Within PBE, orthorhombic TiSi2O6 [C222, No. 21] ((100) plane strained biaxially by -2.4%) is found to have a hole eff. mass (directional harmonic avg.) of 2.015 m₀.
Within PBE, cubic ordered Mg0.5Zn0.5Al2O4 [F-43m, No. 216] (remark: doubtful: it includes the strain energy of another functional's geometry) is found to have a heat of formation of -2.81 eV per atom.
Within HSE06@PBE, cubic ordered Al0.75In0.25P [P-43m, No. 215] (+1% biaxial (001) strain at constant perpendicular cell length) is found to have a calculated lowest direct band-gap energy E_dir of 2.374 eV.
monoclinic ordered Ge0.25Si0.75O2 [C2, No. 5] (under 8 GPa) was studied in SevenNet-l3i5 (machine-learned potential) (remark: without LO-TO splitting), where its highest Γ-point phonon frequency equals 1097 1/cm.